Calculated properties

- single-layer HfS2 stacked on polar single-layer CuInP2Se6, √3×√3 overlayer rotated by 30° on a 1×1 polar layer strained to match it, the polar layer's out-of-plane polarization pointing away from HfS2, which sits on the face lacking Cu: optB86b-vdW (remark: not checked against measurements) Ev(HfS2) − Ev(polar layer) -0.839 eV, HfS2 VBM with respect to the vacuum level below the polar layer -6.079 eV, energy of the HfS2 conduction band minimum minus that of the polar layer -0.653 eV, conduction band edge Ec of HfS2 with respect to the vacuum level beneath the polar layer -4.898 eV